r²SCAN on r²SCAN+rVV10 geometries predicts that a C atom (bonded to 3 H and C, and to Al of the surface) of intact adsorbed GaEt3 on clean α-Al₂O₃(0001) (coverage 0.73 per nm²) (remark: at best metastable, as a reacted form is lower) has a Bader charge of C (ground state) of -0.17 e, a Bader charge of C (with the core hole, counting its charge) of -1.20 e and an adsorbate's gain of Bader electrons with the core hole (which overstates the charge transfer) of 0.13.
r²SCAN on r²SCAN+rVV10 geometries gives a C atom (bonded to 2 C and N) of intact adsorbed aniline on HfO₂(-111) (monoclinic, fluorinated, F coverage 18.3 nm⁻²) (coverage 0.76 per nm²) (remark: the surface is metastable, as it has a lower form; a bond of the surface opens) a Bader charge of C (ground state) of 0.18 e, a Bader charge of C (with the core hole, counting its charge) of -0.89 e and an adsorbate's gain of Bader electrons with the core hole (which overstates the charge transfer) of 0.11.
r²SCAN on r²SCAN+rVV10 geometries predicts that a C atom (bonded to 3 H and C; one of 12 alike) of gaseous tetrakis(tert-butoxo)hafnium (Hf(OtBu)4) (isolated molecule) has a Bader charge of C (ground state) of 0.02 e and a Bader charge of C (with the core hole, counting its charge) of -1.09 e.
r²SCAN on r²SCAN+rVV10 geometries gives a C atom (in C2F3O2; bonded to 2 O and C) of the adsorbed product of the step OH* + CF3COOH → O2CCF3* + H2O on (-111)-oriented monoclinic ZrO₂ after surface hydroxylation (4.5 × 10¹⁴ OH/cm² in bridging sites) (coverage 0.75 per nm²) (remark: the product may have lower forms) a Bader charge of C (ground state) of 1.78 e.